Computed values

rhombohedral Ga2CuPt4Y [R-3m] by DFT-r2SCAN => interband imaginary permittivity ε″ at 0.5 eV 66, interband imaginary permittivity ε″ at 0.75 eV 36, interband imaginary permittivity ε″ at 1 eV 42, interband imaginary permittivity ε″ at 1.25 eV 35, interband imaginary permittivity ε″ at 1.5 eV 24, interband imaginary permittivity ε″ at 2 eV 19
rhombohedral FeLaSi2 [R-3m] by DFT-r2SCAN => avg. Bader charge (La) 1.40 e, avg. Bader charge (Fe) -0.41 e, avg. Bader charge (Si) -0.49 e
triclinic CoCl3F4 [P-1] by r2SCAN+U+rVV10 => avg. Bader charge (Co) 2.01 e, avg. Bader charge (Cl) 0.22 e, avg. Bader charge (F) -0.67 e
orthorhombic MnSrBaS3 [Cmcm] by r2SCAN+rVV10 shifted to the HSE06 gap => E_onset (direct absorption, α = 1/μm) 3.37 eV, computed onset–gap separation (E_onset − E_gap) 0.59 eV, E_onset (direct absorption, α = 10/μm) 3.56 eV, α_dir(589 nm) 0.00 per μm, ideal PCE at 0.5 μm absorber thickness (direct transitions only) 1.8 %